DFT results

Compound, Case, Method, Remark, Result
amorphous InGaZnO4, "O atom (bonded to 1 In, 1 Ga and 1 Zn at 1.85 to 2.10 Å), defect-free, quenched sample 2", HSE06 on r2SCAN geometries, such values missed their lab check; a learned potential made the glass, NQCC C_Q for ¹⁷O 5.07 MHz
amorphous In-Ga-Zn-O (In:Ga:Zn = 4:2:3), "O atom (bonded to 3 In and 1 Ga; 3.94 Å from the defect) at an O vacancy holding two H (charge 0; as two H on metals; the missing O was bonded to 4 In; nearest metals In at 2.1 Å, In at 2.2 Å, In at 2.6 Å, In at 2.6 Å and In at 3.3 Å)", HSE06 on r2SCAN geometries, such values missed their lab check; a learned potential made the glass, NQCC C_Q for ¹⁷O 1.44 MHz
amorphous In-Ga-Zn-O (In:Ga:Zn = 1:3:2), "O atom (neighbours Ga at 1.84 Å (which has 4 O), Ga at 1.86 Å (4 O), Zn at 1.99 Å (4 O); 2.53 Å from the defect) at an O vacancy holding one H (charge -1; as H on metal; the missing O was bonded to 3 Ga and 1 Zn; nearest metals Ga at 2.0 Å, Ga at 2.2 Å, Ga at 2.4 Å, Zn at 2.4 Å and Ga at 3.0 Å)", DFT (r2SCAN), "such values missed their lab check; a learned potential made the glass; it may ionize in a larger cell; metals trap two of the electrons, and in HSE06 such forms are almost never as stable as charge +1; includes a lasting rearrangement of the glass", NQCC C_Q for ¹⁷O 5.32 MHz; electric-field-gradient (EFG) asymmetry η 0.39